Simulation summary

Task: estimate the MACE-MPA-0 (machine-learned potential) result for CoPtPd₂Si₄ [Pm, #6] (+1.5% axial strain in the [001] direction).
Answer: atomic volume 14 Å^3/atom

Task: estimate the DFT-PBE result for NaZnAs [P4/nmm, #129] ((001) plane strained biaxially by +0.75%).
Answer: atomic volume 21 Å^3/atom